r2SCAN-D4/SMD//B3LYP-D4 with no outer waters and a literature proton hydration energy run on aqueous half-reaction [Mn(NH3)2(H2O)4]³⁺ + e⁻ ⇌ [Mn(NH3)2(H2O)4]²⁺ (remark: the same calculation in ωB97M-V/SMD missed its lab check; the method's mean absolute error on like measurements is 0.26 V) finished: standard half-cell reduction potential versus SHE = 1.24 V
ωB97M-V/SMD//B3LYP-D4 with 12 explicit outer waters plus a DLPNO-CCSD(T) correction found without them run on aqueous half-reaction [Sb(OH)5(H2O)] + 2 H⁺ + 2 e⁻ ⇌ [Sb(OH)3] + 3 H2O (remark: the method's mean absolute error on like measurements is 0.09 V) finished: standard half-cell reduction potential versus SHE = 0.56 V
ωB97M-V/SMD//B3LYP-D4 with 12 explicit outer waters run on aqueous half-reaction [MoO3Cl]⁻ + H2O + e⁻ ⇌ [MoO2Cl(OH)2]²⁻ (remark: the method's mean absolute error on like measurements is 0.19 V) finished: standard half-cell reduction potential versus SHE = -0.30 V
ωB97M-V/C-PCM//B3LYP-D4 with no outer waters and a literature proton hydration energy run on aqueous-phase redox equilibrium [Fe(C3H2O4)(H2O)4]⁺ + e⁻ ⇌ [Fe(C3H2O4)(H2O)4]⁰, ligand, in any protonation state: malonate (remark: the same calculation in ωB97M-V/SMD missed its lab check) finished: standard half-cell reduction potential versus SHE = 1.19 V
PBE0-D3(BJ)/SMD//B3LYP-D4 with no outer waters run on aqueous half-reaction [VO(OH)2(H2O)2] + H2O + H⁺ + e⁻ ⇌ [V(OH)3(H2O)3] (remark: the same calculation in ωB97M-V/SMD missed its lab check; the method's mean absolute error on like measurements is 0.38 V) finished: standard half-cell reduction potential versus SHE = 0.08 V
ωB97M-V/SMD//B3LYP-D4 with no outer waters run on the aqueous half-reaction [Ru(OH)3(H2O)3] + H⁺ + e⁻ ⇌ [Ru(OH)2(H2O)4] (remark: this method missed its lab check; the method's mean absolute error on like measurements is 0.49 V) finished: standard half-cell reduction potential versus SHE = -0.26 V
LC-ωPBE-D3(BJ)/SMD//B3LYP-D4 with no outer waters and a literature proton hydration energy run on aqueous half-reaction [Cu(C3H2O4)2(H2O)]²⁻ + e⁻ ⇌ [Cu(C3H2O4)2(H2O)]³⁻, ligand, in any protonation state: malonate (remark: the same calculation in ωB97M-V/SMD missed its lab check; the method's mean absolute error on like measurements is 0.44 V) finished: standard half-cell reduction potential versus SHE = -0.50 V
PBE0-D3(BJ)/SMD//B3LYP-D4 with no outer waters run on aqueous half-reaction [Ge(OH)4] + 2 H⁺ + 2 e⁻ ⇌ [Ge(OH)2(H2O)] + H2O (remark: the same calculation in ωB97M-V/SMD missed its lab check; the method's mean absolute error on like measurements is 0.38 V) finished: standard half-cell reduction potential versus SHE = -0.30 V
ωB97M-V/SMD//B3LYP-D4 with no outer waters and a literature proton hydration energy run on the aqueous half-reaction [Co(C2H4NO2)(H2O)4]²⁺ + e⁻ ⇌ [Co(C2H4NO2)(H2O)4]⁺, ligand, in any protonation state: glycinate (remark: this method missed its lab check; the method's mean absolute error on like measurements is 0.49 V) finished: standard half-cell reduction potential versus SHE = 1.87 V
ωB97M-V/C-PCM//B3LYP-D4 with no outer waters and a literature proton hydration energy run on aqueous half-reaction [Ti(OH)4(H2O)2] + e⁻ ⇌ [Ti(OH)4(H2O)]⁻ + H2O (remark: the same calculation in ωB97M-V/SMD missed its lab check) finished: standard half-cell reduction potential versus SHE = -1.04 V
ωB97M-V/SMD//B3LYP-D4 with no outer waters run on aqueous half-reaction [RuOF4(OH)]⁻ + 2 H⁺ + 2 e⁻ ⇌ [RuF4(OH)(H2O)]⁻ (remark: this method missed its lab check; the method's mean absolute error on like measurements is 0.49 V) finished: standard half-cell reduction potential versus SHE = 1.77 V
ωB97M-V/SMD//B3LYP-D4 with 12 explicit outer waters run on aqueous-phase redox equilibrium [FeCl2(H2O)4]⁺ + e⁻ ⇌ [FeCl2(H2O)4]⁰ (remark: the method's mean absolute error on like measurements is 0.19 V) finished: standard half-cell reduction potential versus SHE = 1.14 V
ωB97M-V/SMD//B3LYP-D4 with no outer waters and a literature proton hydration energy run on aqueous half-reaction [Ce(C2H4O2)(OH)(H2O)7]³⁺ + e⁻ ⇌ [Ce(C2H3O2)(H2O)7]²⁺ + H2O, ligand, in any protonation state: acetate (remark: this method missed its lab check; the method's mean absolute error on like measurements is 0.49 V) finished: standard half-cell reduction potential versus SHE = 2.50 V
LC-ωPBE-D3(BJ)/SMD//B3LYP-D4 with no outer waters and a literature proton hydration energy run on the aqueous half-reaction [MoOCl(OH)3(H2O)]⁻ + e⁻ ⇌ [MoCl(OH)5]²⁻ (remark: the same calculation in ωB97M-V/SMD missed its lab check; the method's mean absolute error on like measurements is 0.44 V) finished: standard half-cell reduction potential versus SHE = -1.05 V
PBE0-D3(BJ)/SMD//B3LYP-D4 with no outer waters and a literature proton hydration energy run on aqueous half-reaction [Fe(OH)3(H2O)3] + e⁻ ⇌ [Fe(OH)3(H2O)]⁻ + 2 H2O (remark: the same calculation in ωB97M-V/SMD missed its lab check; the method's mean absolute error on like measurements is 0.38 V) finished: standard half-cell reduction potential versus SHE = -0.21 V
r2SCAN-D4/SMD//B3LYP-D4 with no outer waters run on aqueous half-reaction [RuO2F(OH)2]⁻ + H2O + 2 H⁺ + 2 e⁻ ⇌ [RuF(OH)4(H2O)]⁻ (remark: the same calculation in ωB97M-V/SMD missed its lab check; the method's mean absolute error on like measurements is 0.26 V; a closed shell was kept, though an open one is lower) finished: standard half-cell reduction potential versus SHE = 0.64 V
ωB97M-V/C-PCM//B3LYP-D4 with no outer waters and a literature proton hydration energy run on aqueous half-reaction [CeF3(H2O)5]⁺ + e⁻ ⇌ [CeF3(H2O)3] + 2 H2O (remark: the same calculation in ωB97M-V/SMD missed its lab check) finished: standard half-cell reduction potential versus SHE = 1.10 V
LC-ωPBE-D3(BJ)/SMD//B3LYP-D4 with no outer waters and a literature proton hydration energy run on reduction half-cell [AuCl(OH)(H2O)2]⁺ + 2 e⁻ ⇌ [AuCl(OH)]⁻ + 2 H2O (aqueous) (remark: the same calculation in ωB97M-V/SMD missed its lab check; the method's mean absolute error on like measurements is 0.44 V) finished: standard half-cell reduction potential versus SHE = 1.33 V
ωB97M-V/SMD//B3LYP-D4 with 12 explicit outer waters run on the aqueous half-reaction [TiO(H2O)5]²⁺ + e⁻ ⇌ [Ti(OH)2(H2O)4]⁺ (remark: the method's mean absolute error on like measurements is 0.19 V) finished: standard half-cell reduction potential versus SHE = 0.09 V
LC-ωPBE-D3(BJ)/SMD//B3LYP-D4 with no outer waters and a literature proton hydration energy run on aqueous half-reaction [FeCl3(H2O)3] + e⁻ ⇌ [FeCl3(H2O)2]⁻ + H2O (remark: the same calculation in ωB97M-V/SMD missed its lab check; the method's mean absolute error on like measurements is 0.44 V) finished: standard half-cell reduction potential versus SHE = 1.04 V
ωB97M-V/SMD//B3LYP-D4 with 12 explicit outer waters run on aqueous half-reaction [RuF3(OH)2(H2O)]⁻ + e⁻ ⇌ [RuF3(OH)2(H2O)]²⁻ (remark: the method's mean absolute error on like measurements is 0.19 V) finished: standard half-cell reduction potential versus SHE = 0.44 V
LC-ωPBE-D3(BJ)/SMD//B3LYP-D4 with no outer waters run on reduction [SnF3(OH)2(H2O)]⁻ + 2 H⁺ + 2 e⁻ → [SnF3]⁻ + 3 H2O in aqueous solution (remark: the same calculation in ωB97M-V/SMD missed its lab check; the method's mean absolute error on like measurements is 0.44 V) finished: standard half-cell reduction potential versus SHE = 0.28 V
r2SCAN-D4/SMD//B3LYP-D4 with 12 explicit outer waters run on aqueous half-reaction [Fe(NH3)5(H2O)]³⁺ + e⁻ ⇌ [Fe(NH3)5(H2O)]²⁺ (remark: the method's mean absolute error on like measurements is 0.30 V) finished: standard half-cell reduction potential versus SHE = 0.20 V
ωB97M-V/C-PCM//B3LYP-D4 with no outer waters and a literature proton hydration energy run on aqueous half-reaction [MoCl(OH)3(H2O)2] + e⁻ ⇌ [MoCl(OH)3(H2O)2]⁻ (remark: the same calculation in ωB97M-V/SMD missed its lab check; a structure keeps a stray imaginary mode) finished: standard half-cell reduction potential versus SHE = -0.85 V
ωB97M-V/SMD//B3LYP-D4 with no outer waters and a literature proton hydration energy run on aqueous half-reaction [Ru(C3H4N2)(H2O)5]³⁺ + e⁻ ⇌ [Ru(C3H4N2)(H2O)5]²⁺, ligand, in any protonation state: pyrazole (remark: this method missed its lab check; the method's mean absolute error on like measurements is 0.49 V) finished: standard half-cell reduction potential versus SHE = 1.03 V
r2SCAN-D4/SMD//B3LYP-D4 with 12 explicit outer waters run on aqueous half-reaction [MoO2Cl(OH)2]²⁻ + H2O + H⁺ + e⁻ ⇌ [MoCl(OH)5]²⁻ (remark: the method's mean absolute error on like measurements is 0.30 V) finished: standard half-cell reduction potential versus SHE = -0.33 V
ωB97M-V/SMD//B3LYP-D4 with 12 explicit outer waters plus a DLPNO-CCSD(T) correction found without them run on the aqueous half-reaction [SbOF2(OH)3]²⁻ + 2 H⁺ + 2 e⁻ ⇌ [SbF2(OH)3]²⁻ + H2O (remark: the method's mean absolute error on like measurements is 0.09 V; a species often fell apart among outer waters) finished: standard half-cell reduction potential versus SHE = 0.39 V
ωB97M-V/C-PCM//B3LYP-D4 with no outer waters and a literature proton hydration energy run on aqueous half-reaction [Cu(OH)(H2O)5]⁺ + e⁻ ⇌ [Cu(OH)(H2O)] + 4 H2O (remark: the same calculation in ωB97M-V/SMD missed its lab check) finished: standard half-cell reduction potential versus SHE = 0.58 V
PBE0-D3(BJ)/SMD//B3LYP-D4 with no outer waters and a literature proton hydration energy run on aqueous half-reaction [MoOF4(H2O)]⁻ + e⁻ ⇌ [MoF4(OH)2]²⁻ (remark: the same calculation in ωB97M-V/SMD missed its lab check; the method's mean absolute error on like measurements is 0.38 V) finished: standard half-cell reduction potential versus SHE = -0.93 V
ωB97M-V/C-PCM//B3LYP-D4 with no outer waters and a literature proton hydration energy run on the aqueous half-reaction [Au(OH)2(H2O)2]⁺ + 2 e⁻ ⇌ [Au(OH)2]⁻ + 2 H2O (remark: the same calculation in ωB97M-V/SMD missed its lab check) finished: standard half-cell reduction potential versus SHE = 1.37 V
r2SCAN-D4/SMD//B3LYP-D4 with no outer waters and a literature proton hydration energy run on aqueous half-reaction [CrCl2(H2O)4]⁺ + e⁻ ⇌ [CrCl2(H2O)3] + H2O (remark: the same calculation in ωB97M-V/SMD missed its lab check; the method's mean absolute error on like measurements is 0.26 V) finished: standard half-cell reduction potential versus SHE = -0.46 V
PBE0-D3(BJ)/SMD//B3LYP-D4 with 12 explicit outer waters run on aqueous half-reaction [Cu(C3H4N2)(H2O)4]²⁺ + e⁻ ⇌ [Cu(C3H4N2)(H2O)2]⁺ + 2 H2O, ligand, in any protonation state: imidazole (remark: the method's mean absolute error on like measurements is 0.19 V; a structure keeps a stray imaginary mode) finished: standard half-cell reduction potential versus SHE = 0.29 V